Compound & Symmetry & Case & Theory & Remark & Result \\
\hline
non-crystalline In-Ga oxide of metal composition In:Ga = 1:5 & - & O atom (bonded to 1 In and 2 Ga; 2.37 Å from the defect) at interstitial H (charge +1; as a hydroxyl; nearest metals Ga at 2.5 Å, In at 2.6 Å, Ga at 2.6 Å, Ga at 2.7 Å and In at 2.8 Å) & r2SCAN & such values missed their lab check; a learned potential made the glass & quadrupole coupling C_Q of ¹⁷O 4.79 MHz; field-gradient asymmetry η 0.61 \\
a-SiO$_2$ surface, F surface density 4.1 nm⁻² & - & etch step (*O)SiF3 + Cl2(g) → *OCl + SiClF3(g) (Cl2 breaking the last Si-O back bond; once the site has reacted with 2 HF), at a site where one Si atom starts bonded to F at 1.56, F at 1.57, F at 1.57, O at 1.60 Å, 1.45 nm² cell & ωB97M-V//r²SCAN+rVV10 & not checked against measurements; one patch of a glass that a learned potential made; one site of one small amorphous model; the surface is metastable, as it has a lower form & adsorption energy before reaction (negative if bound) -0.23 eV; reaction energy (from the separated reactants to the separated products) 1.81 eV; reaction energy (from the separated reactants to the separated products, at the best site found) 1.45 eV; reaction energy (from the separated reactants to the adsorbed products, before desorption) 1.51 eV \\
alpha-aluminium oxide & R$\bar{3}$c, no. 167 & Cu$_\text{i}$–Zn$_\text{Al}$ center, charge +1, spin 1/2, about C1 symmetry, nucleus: O with 3 Al at 1.84 to 1.96 Å, 1 Cu at 2.09 Å and 1 Zn at 2.11 Å, 2.09 Å from the atom with the most spin & HSE06 & - & isotropic ¹⁷O hyperfine coupling a 4.03 MHz; axial ¹⁷O hyperfine coupling b (A∥ = a + 2b) -0.60 MHz; quadrupole coupling eQVzz/h of ¹⁷O 1.53 MHz; field-gradient asymmetry η 0.70; net spin on the atom (in its Voronoi cell) -0.005 electrons; net p spin on the atom (in its PAW sphere) -0.003 electrons \\
rhodium aluminide & Pm$\bar{3}$m, no. 221 & vacancy-mediated Bi diffusion, on Al's site, paired with a vacancy of Al & r2SCAN & - & Bader charge of Bi (at the transition state) 0.44 e; magnetic moment of Bi (at the transition state) 0 μB; relaxation volume (at the transition state) 13.4 Å³; shortest Bi-Rh distance (at the transition state) 2.64 Å; shortest Bi-Al distance (at the transition state) 2.98 Å \\
thermal (non-plasma) ALD of MoSi$_2$ on the Mo/Si-terminated tetragonal MoSi$_2$(110) surface, MoF$_5$ first, then SiH$_4$, then H$_2$ & - & doses: 10 Pa for 2 s then 100 Pa for 10 s then 100 Pa for 10 s, with 5 s purges & a mean-field microkinetic model on RPBE//rev-vdW-DF2 (worse than guessing on published processes) & this model missed its lab check; growth from the precursor alone may be false; some by-products' volatility is assumed; no growth of MoSi2; that may be false, as this functional puts deposition too far uphill; the amount may depend on the film's assumed reach; a gap in growth may be false, as a full layer can jam in the model & net Mo growth per cycle (200 °C) 0.00 atoms/nm²; net Si growth per cycle (200 °C) 0.00 atoms/nm² \\
gaseous B(CO) & - & name: carbonylboron & G0W0@ωB97X-D3(BJ)//ωB97X-D3(BJ) & not checked against measurements & binding energy of occupied level 7 (counted from the highest, with levels of like energy grouped) 20.4 eV; binding energy of occupied level 8 (counted from the highest, with levels of like energy grouped) 22.2 eV; binding energy of occupied level 9 (counted from the highest, with levels of like energy grouped) 34.6 eV \\
substitutional N on the O site near the interface of SiO$_2$ on the polar faces of GaN & - & 0.7 Å into the amorphous SiO2 from interface 1, the Ga face, (0001), of GaN against SiO2, at a site bonded to 2 Ga + 1 Si & TASK & one site in one model; shallow levels aren't counted & stable charge with the Fermi level at the VBM of GaN 0.00 e; stable charge with the Fermi level at the CBM of GaN -1 e \\
the aqueous cleavage of the Si-N bond of SiF3-NHSiF3 (a cluster model of silicon nitride) by F⁻ & - & 3 further explicit waters, etchant at 1 mol/L, associative path & r²SCAN-D4/SMD//B3LYP-D4 & this method missed its lab check; the change with temperature is unreliable; ωB97M-V's Si-N barriers are far below those from measured etch rates & log10 of the Eyring rate per bond in s⁻¹ (80 °C, 1 mol/L of etchant) 6.3 \\